Crystal; Symmetry; Method; V/N [Å^3/atom]
HfVSe2Te2; Pm; PBE+D3(BJ); 24
InAlPAs; Cm; GFN1-xTB (tight binding); 24
In4PN3; P-43m; PET-MAD-S 1.6 (machine-learned potential); 18
CdZnGe2O6; R3; PBE; 11
LaY2Se3; Immm; PET-OMAD-S (machine-learned potential); 24
Li4In2AlAs; C2/m; MACE-MPA-0 (machine-learned potential); 18
YSc2InN4; I4/mmm; PBEsol; 12
Y2ScInAlN5; Imm2; PBEsol; 12
CrNiTe2; P-3m1; PBE; 20
ordered Sn0.2Si0.8C; R3m; GFN1-xTB (tight binding); 12
Zr2TaRuO8; Imm2; SevenNet-0 (machine-learned potential); 12
MnFe2; Cmmm; PBE; 11